Calculated properties

At the r2SCAN+rVV10 level, Pb replacing Al in AlInB<sub>4</sub>N<sub>6</sub> [P3m1, No. 156] (substitution level 1/4) shows a substitutional energy of 9.67 eV.

At the MACE-MPA-0+D3(BJ) (machine-learned potential) level, Ni replacing Al in Al<sub>2</sub>Nb<sub>3</sub>C [P4<sub>1</sub>32, No. 213] (substitution level 1/8) shows a substitutional energy of -0.05 eV.

At the PET-OMat-S (machine-learned potential) level, S substituting for Te in K3TeH [Pm-3m] (1 in 8) shows a substitutional energy of 0.44 eV.

At the BEEF-vdW level, Si replacing B (next to 4 As) in B<sub>4</sub>PAs<sub>2</sub>Sb [R3m, No. 160] (substitution level 1/16) shows a substitutional energy of 1.80 eV.

At the GAM level, Cu replacing Fe (site 2 of 4) in SnFe<sub>8</sub>Hf<sub>3</sub> [Cm, No. 8] (substitution level 1/24) (remark: doubtful: it includes the strain energy of another functional's geometry) shows a substitutional energy of 0.89 eV.

According to PBEsol, In replacing Ga (site 1 of 3) in Ga<sub>7</sub>Te<sub>10</sub> [R32, No. 155] (substitution level 1/14) has a substitutional energy of 0.10 eV.

According to HSE06, Sr replacing K (site 2 of 3) in Au<sub>2</sub>K<sub>3</sub>RbP<sub>2</sub> [Pm, No. 6] (substitution level 1/12) (remark: doubtful: it includes the strain energy of another functional's geometry) has a substitutional energy of 0.43 eV.

At the HSE06 level, Se substituting for S (next to 1 Ag, 1 Ga and 2 Zn) in AgZnGaS3 [Cm] (1 in 18) shows a substitutional energy of 0.23 eV.

At the rMS-RPBEl level, Hf replacing Cu in CsCl-type CuPd (substitution level 1/16) (remark: doubtful: it includes the strain energy of another functional's geometry) shows a substitutional energy of -3.26 eV.

According to PBEsol, Li replacing Sn in SnB<sub>2</sub>O<sub>3</sub>F<sub>2</sub> [P31m, No. 157] (substitution level 1/8) (remark: doubtful: it includes the strain energy of another functional's geometry) has a substitutional energy of 0.03 eV.

At the PBEsol level, Ge replacing Sn in SnIr<sub>2</sub>LaSb [Cmme, No. 67] (substitution level 1/6) shows a substitutional energy of -0.24 eV.

At the MACE-MPA-0 (machine-learned potential) level, Mo replacing Fe in iron monoaluminide [Pm-3m, No. 221] (substitution level 1/16) shows a substitutional energy of 1.23 eV.

According to MACE-MPA-0 (machine-learned potential), In replacing Al in AlRu<sub>2</sub>BiO<sub>6</sub> [R3, No. 146] (substitution level 1/4) has a substitutional energy of 3.51 eV.

According to SCAN, In replacing Zn in WZn<sub>2</sub>O<sub>4</sub> [C2/c, No. 15] (substitution level 1/8) (remark: doubtful: it includes the strain energy of another functional's geometry) has a substitutional energy of 0.56 eV.

At the SOGGA level, Ni replacing Zn (site 2 of 3) in Sn<sub>3</sub>AlZn<sub>4</sub>Ba<sub>2</sub> [C222, No. 21] (substitution level 1/12) (remark: doubtful: it includes the strain energy of another functional's geometry) shows a substitutional energy of 0.25 eV.

At the r2SCAN level, Ta replacing Pt in PtTe [R-3m, No. 166] (substitution level 1/14) (remark: doubtful: it includes the strain energy of another functional's geometry) shows a substitutional energy of 0.32 eV.